Calculated properties

According to HISS, Y6CoSn2 (space group #157) has a density of electronic states g(E) within roughly 0.4 eV on either side of the Fermi level of 0.882 states/eV per atom.
At the LDA level, As substituting for O (site 1 of 2) in 6H-BaRuO3 (space group P63/mmc) (1 in 18) shows a density of electronic states g(E) within roughly 0.4 eV on either side of the Fermi level of 0.662 states/eV per atom.
According to r2SCAN+rVV10, the Fe_Mo defect (12-fold site) in Mo3Al8 (space group #12) (sublattice concentration 1/9) has a density of electronic states g(E) within roughly 0.4 eV on either side of the Fermi level of 0.187 states/eV per atom, a spin polarization near the Fermi level of 7.67 %, a cell spin magnetic moment of 1.987 μB and a maximum local spin moment of 2.213 μB.
At the r2SCAN+SOC level, the Ta_W^{0} defect (site 2 of 6) in TaNbW14 (space group #65) (supercell of 32 atoms) shows a density of electronic states g(E) within roughly 0.4 eV on either side of the Fermi level of 0.347 states/eV per atom.
According to HSE03, Sc2SeS (space group #194) has a density of electronic states g(E) within roughly 0.4 eV on either side of the Fermi level of 0.322 states/eV per atom.
At the HSE06 level, Be substituting for Cu in PtCu3 (space group Pm-3m) (1 in 24) shows a density of electronic states g(E) within roughly 0.4 eV on either side of the Fermi level of 0.219 states/eV per atom.
According to rMS-RPBEl, the Mg_i^{0} defect in MgCu6Si2 (space group #123) (supercell of 36 atoms) has a density of electronic states g(E) within roughly 0.4 eV on either side of the Fermi level of 0.280 states/eV per atom.
According to PBEsol, Heusler DyAg2In (remark: doubtful: the cells may be in different spin or electronic states, so their differences needn't come from the stated change) has a density of electronic states g(E) within roughly 0.4 eV on either side of the Fermi level of 1.746 states/eV per atom and a spin polarization near the Fermi level of -77.16 %.
At the PBEsol level, a neutral H interstitial in HfTaC2 (space group R-3m) (28-atom cell) shows a density of electronic states g(E) within roughly 0.4 eV on either side of the Fermi level of 0.264 states/eV per atom.
According to r2SCAN, a neutral Mg-on-Cu antisite in SrMgCu2 (space group P63/mmc) (32-atom cell) has a density of electronic states g(E) within roughly 0.4 eV on either side of the Fermi level of 0.461 states/eV per atom.
According to HSE06, the V_Ta^{0} defect in TaW2Mo (space group #71) (supercell of 36 atoms) has a density of electronic states g(E) within roughly 0.4 eV on either side of the Fermi level of 0.432 states/eV per atom.
At the HSE06+D3(BJ) level, the Te_Se^{0} defect (site 3 of 8) in Hf4ZrSe8Te2 (space group #156) (supercell of 45 atoms) shows a density of electronic states g(E) within roughly 0.4 eV on either side of the Fermi level of 0.116 states/eV per atom.
At the SOGGA level, the O_i^{0} defect in Nb4V2CN5 (space group #156) (supercell of 48 atoms) shows a density of electronic states g(E) within roughly 0.4 eV on either side of the Fermi level of 0.354 states/eV per atom.
At the optB88-vdW level, N substituting for C in Zr6InC (space group R-3) (1 in 4) shows a density of electronic states g(E) within roughly 0.4 eV on either side of the Fermi level of 1.015 states/eV per atom.
At the HSE06 level, NbCoB2 (space group #62) shows a density of electronic states g(E) within roughly 0.4 eV on either side of the Fermi level of 0.322 states/eV per atom.
According to PBEsol, the Ti_Sc defect in ScSnTe (space group #129) (sublattice concentration 1/8) has a density of electronic states g(E) within roughly 0.4 eV on either side of the Fermi level of 0.471 states/eV per atom.
According to PBEsol, the V_Al^{0} defect in Hf2Ti2Al3 (space group #65) (supercell of 28 atoms) has a density of electronic states g(E) within roughly 0.4 eV on either side of the Fermi level of 0.682 states/eV per atom.
At the PBEsol level, the Au_Ag defect in Pt3Ag (space group #187) (sublattice concentration 1/9) shows a density of electronic states g(E) within roughly 0.4 eV on either side of the Fermi level of 1.139 states/eV per atom.
At the HSE06 level, Ta3WRu2 (space group #123) shows a density of electronic states g(E) within roughly 0.4 eV on either side of the Fermi level of 0.572 states/eV per atom.
According to LDA, the Al_Sn defect (next to 6 In and 6 Sn) in In7Sn5 (space group #25) (dopant: Al, 20%) (remark: doubtful) has a density of electronic states g(E) within roughly 0.4 eV on either side of the Fermi level of 0.461 states/eV per atom.
According to AM05, bcc Li has a density of electronic states g(E) within roughly 0.4 eV on either side of the Fermi level of 0.481 states/eV per atom.
At the rSCAN level, TiV2Ta3Ge3 (space group #38) shows a density of electronic states g(E) within roughly 0.4 eV on either side of the Fermi level of 0.533 states/eV per atom, a spin polarization near the Fermi level of 37.31 % and a maximum local spin moment of 1.419 μB.
At the MS-B86bl level, V5Mo (space group #164) shows a density of electronic states g(E) within roughly 0.4 eV on either side of the Fermi level of 1.396 states/eV per atom.
According to HSE06, a neutral Mo vacancy in HfMoAs (space group P31m) (27-atom cell) has a density of electronic states g(E) within roughly 0.4 eV on either side of the Fermi level of 0.357 states/eV per atom.